Task: estimate the PBEsol result for the (010) face of RbSr2TaO5 (rubidium strontium tantalum oxide) [No. 71] (12.5 Å film).
Answer: surface formation energy 0.98 J/m²

Q: What does r2SCAN+rVV10 give for Bi substituting for Te (BiTe) in TeO2 [No. 15] (1 in 8)?
A: The substitution energy is 0.72 eV.

Task: estimate the v2-sregTM result for LaY4Al5 intermetallic [No. 123].
Answer: average DOS within approximately ±0.2 eV of the Fermi level 0.372 states/eV per atom

Q: What does PET-MAD-S 1.6 (machine-learned potential) give for Y substituting for La (next to 2 Si and 4 Te) in La5SiTe4 [I4/m] (1 in 20)?
A: The substitution energy is 0.53 eV.

Task: estimate the r2SCAN result for Mg substituting for P (Mg_P) in a sheet of AgP2VS6 (1 in 4) (remark: not the ground state; doubtful: the reference from which the result counts may be unsound).
Answer: substitution energy 0.52 eV

Task: estimate the r2SCAN result for CuO (copper oxide) [No. 87].
Answer: average DOS within approximately ±0.4 eV of the Fermi level 0.539 states/eV per atom

Q: What does SevenNet-0 (machine-learned potential) give for MgCu9Sn2 intermetallic [No. 166]?
A: The G_VRH is 18.30 GPa, the polycrystalline Young's modulus (Hill) is 51.78 GPa, the C11 is 139.9 GPa, the C12 is 94.16 GPa, the C13 is 79.72 GPa and the C33 is 128.9 GPa.

Q: What does HSE06 give for the (111) face of Cu3Si (copper silicide) [No. 221] (10.4 Å film)?
A: The average DOS within approximately ±0.2 eV of the Fermi level is 0.254 states/eV per atom.

Q: What does PBEsol give for a sheet of InTaOBr4 [C2] (1 layer) (remark: doubtful: it includes the strain energy of another functional's geometry)?
A: The ΔE_f is -1.42 eV/atom.

Task: estimate the PBEsol result for Ag substituting for Si (AgSi) (site 1 of 3) in Fe11Si5 (iron silicide) [No. 221] (1 in 10).
Answer: average DOS within approximately ±0.4 eV of the Fermi level 0.877 states/eV per atom, spin polarization P close to the Fermi level 18.39 % and largest on-site spin moment 2.521 μ_B

Task: estimate the PBEsol+D3(BJ) result for Ga substituting for Pb (site 1 of 2) in Mg2Pb3S5 [C2/m] (1 in 12).
Answer: computed width of the largest electronic gap close to E_F 0.302 eV and computed ε(lowest unoccupied) − ε(highest occupied) 0.000 eV

Task: estimate the PET-OMAD-S (machine-learned potential) result for Hg substituting for Ga (HgGa) (10-fold site) in ScPdGa4 intermetallic [No. 11] (1 in 16).
Answer: substitution energy 0.37 eV

Task: estimate the optB88-vdW result for a neutral Pt-on-Ge antisite (PtGe) in ScPtGe (scandium platinum germanide) [No. 62] (24-atom cell, from the pure elements) (remark: doubtful: it includes the strain energy of another functional's geometry).
Answer: defect formation energy 0.31 eV

Task: estimate the HLE17 result for Na4BrI3 [Pm-3m].
Answer: computed width of the largest electronic gap close to E_F 5.128 eV and computed ε(lowest unoccupied) − ε(highest occupied) 5.128 eV

Task: estimate the vdW-DF-cx result for the (110) face of beta-SrHN (10.4 Å film) (remark: doubtful: it includes the strain energy of another functional's geometry).
Answer: surface formation energy 0.67 J/m²

Experiment gives ZrTiO4 (Pbcn) a formation enthalpy of -2024.1 kJ/mol (298 K).
Q: What does PBEsol give for ordered Zr0.5Ti0.5O2 [No. 51]?
A: The ΔE_f is -3.22 eV/atom.

Task: estimate the PBEsol result for NaAuBr2 (sodium gold bromide) [No. 166] (remark: doubtful).
Answer: hole effective mass (harmonic mean over directions) 1.598 m0

Q: What does r2SCAN give for Lu substituting for Y (LuY) in Mg3Y3CuZnAl [No. 174] (1 in 9)?
A: The average DOS within approximately ±0.4 eV of the Fermi level is 0.684 states/eV per atom.

Task: estimate the r2SCAN result for Ba2SrZn2Ga2 intermetallic [No. 166].
Answer: average volume per atom 33.9 Å³/atom

Q: What does r2SCAN give for V2Fe5Pt intermetallic [No. 21] (remark: doubtful)?
A: The computed energy gap is 0.00 eV.

Task: estimate the r2SCAN result for a 2D sheet of BiSb2Te4 [No. 166] (2 layers).
Answer: average DOS within approximately ±0.2 eV of the Fermi level 0.415 states/eV per atom

Task: estimate the r2SCAN result for the (010) surface of Y2CoSi2 [C2/m] (4.1 Å film).
Answer: computed energy gap 0.00 eV

Task: estimate the HISS result for the (100) face of Ta2NbWRu2 intermetallic [No. 65] (8.9 Å film).
Answer: average DOS within approximately ±0.2 eV of the Fermi level 0.573 states/eV per atom

Q: What does HSE12 give for the (100) face of Ti2MoAl3 intermetallic [No. 65] (8.1 Å film)?
A: The work function is 4.19 eV.

Q: What does PBEsol give for Ag substituting for Pd (AgPd) (next to 2 In and 10 Pd) in Pd5In intermetallic [No. 155] (1 in 20) (remark: doubtful)?
A: The average DOS within approximately ±0.4 eV of the Fermi level is 0.867 states/eV per atom.

Task: estimate the BEEF-vdW result for a neutral vacant Mg site (VMg) (next to 2 Al and 10 Mg) in Mg14AlSn intermetallic [No. 149] (48-atom cell).
Answer: average DOS within approximately ±0.4 eV of the Fermi level 0.446 states/eV per atom

Task: estimate the HSE06 result for LuIr3B2 [P6/mmm].
Answer: average DOS within approximately ±0.4 eV of the Fermi level 0.223 states/eV per atom

Task: estimate the HSE06 result for a neutral vacant Si site (VSi) in Pt5AlSi (platinum aluminum silicide) [No. 123] (28-atom cell, from the pure elements) (remark: doubtful: it includes the strain energy of another functional's geometry).
Answer: defect formation energy 5.18 eV

Q: What does MACE-MPA-0 (machine-learned potential) give for the (100) face of ScMo5 intermetallic [No. 65] (11.1 Å film)?
A: The surface formation energy is 2.39 J/m².

Q: What does r2SCAN give for CdZn2S2Se [Cm]?
A: The unit cell dimension a is 6.894 Å, the b is 3.980 Å and the lattice parameter c is 19.81 Å.

Task: estimate the r2SCAN result for Rh3In4 intermetallic [No. 166].
Answer: unit cell dimension a 4.506 Å, lattice parameter c 21.86 Å, volumetric mass density 9.954 g/cm3, nearest-neighbor distance averaged over all atoms 2.723 Å and smallest interatomic separation 2.703 Å

Task: estimate the PET-OMat-S (machine-learned potential) result for Y2Ag2TeS3 [Cm].
Answer: v_t (polycrystal) 2.170 km/s and Debye temperature derived from elastic moduli 250.9 K